Calculated properties

| Compound | Space group | System | Method | Mean density of states in a window of roughly ±0.2 eV centred on EF [states/eV per atom] |
|---|---|---|---|---|
| AlY4Se2 | Cmcm | (110) surface, 7.6 Å film | r2SCAN | 0.700 |